L21 VCo₂Al, neutral vanadium vacancy defect (Va_V), pure-element reservoirs, 32-atom supercell by PBEsol -> energy of formation 2.26 eV
MgLaGa (P31m), neutral La-on-Ga antisite (La_Ga) (next to 6 La and 3 Mg), pure-element reservoirs, 27-atom supercell by PBEsol -> energy of formation 2.87 eV
4H-ZnS, neutral Zn vacancy defect (v_Zn) (site 1 of 2), 32-atom simulation cell, Zn-rich chemical potentials by LDA (remark: doubtful: it includes the strain energy of another functional's geometry) -> energy of formation 4.29 eV
Ta2NbN3 (P-6), neutral Ta vacancy (6-fold site), 36-atom cell, from the pure elements by PBE -> energy of formation 3.88 eV
CuPt-ordered In₀.₅Al₀.₅P, neutral H interstitial (Hᵢ), pure-element reservoirs, 28-atom supercell by LDA (remark: doubtful: it includes the strain energy of another functional's geometry) -> energy of formation 1.49 eV
ordered GaSb₀.₅As₀.₅ (P4̄m2), neutral Sb vacancy defect (v_Sb), pure-element reservoirs, 32-atom supercell by SevenNet-0 (machine-learned potential) -> energy of formation 1.80 eV
Sn₄Ge₅Si₅ (P1), neutral Sn-on-Ge antisite (Sn_Ge) (site 3 of 5), pure-element reservoirs, 28-atom supercell by PBEsol -> energy of formation 0.08 eV
MnRu₃ (P6₃/mmc), neutral Mn vacancy defect (v_Mn), 24-atom simulation cell, Mn-rich chemical potentials by PET-OMat-S (machine-learned potential) -> energy of formation 2.63 eV